Simulation summary

- Ba3ZrRu2O9 (P63/mmc, #194): r2SCAN magnetic moment per atom 0.13 Bohr magnetons per atom
- Ti3Rh2Au3 (P-62m, #189): r2SCAN average net Bader charge per Ti atom 1.53 e, average net Bader charge per Rh atom -1.15 e, average net Bader charge per Au atom -0.76 e
- RbBiNiCl6 (P312): r2SCAN+U+rVV10 nickel site moment 1.70 μB, chlorine site moment 0.04 μB
- KLiPbF6 (P-31c, #163): r2SCAN r2SCAN gap without SOC 4.45 eV